Simulation summary

* (110) face of GaP with no adsorbed species, recoil ejection of P from the surface, kick along the outward normal to the P atom, which has 4 P-Ga bonds to the surface and lies 2.13 Å below the highest atom, 1.25 nm² cell at 0 K, one trajectory after a recoil of 11.29 eV: r2SCAN molecular dynamics atomic-sphere-projected spin magnetic moment of the phosphorus at 65.72 fs into the trajectory 0.28 μ_B, atomic-sphere-projected spin magnetic moment of the phosphorus at 77.92 fs into the trajectory 0.32 μ_B, atomic-sphere-projected spin magnetic moment of the phosphorus at 96.17 fs into the trajectory 0.96 μ_B, atomic-sphere-projected spin magnetic moment of the phosphorus at 115.81 fs into the trajectory 1.11 μ_B, atomic-sphere-projected spin magnetic moment of the phosphorus at 135.89 fs into the trajectory 1.20 μ_B